Simulation summary

Task: estimate the r2SCAN+rVV10 result for ScLa2Na3Se6 (C2/m).
Answer: electron mass (along b) 0.59 m_e, electron mass (at 9° from [101]) 0.66 m_e and electron mass (at 9° from [10−1]) 1.0 m_e

Q: What does r2SCAN give for K2LiCoH6 (P-3m1)?
A: The nearest neighbours (Co–H) is 1.56 Å, the nearest neighbours (Li–H) is 1.93 Å and the nearest neighbours (K–H) is 2.76 Å.

Q: What does r2SCAN give for the 119Sn Mössbauer effect in Sn3AlSr4 (Pmm2)?
A: The mean isomer shift against CaSnO3 or SnO2 is 1.94 mm/s.

Q: What does GW (G0W0 from r2SCAN) give for Cd5OS4 (I-4m2)?
A: The quasiparticle weight at valence top is 0.75 and the quasiparticle weight at conduction bottom is 0.80.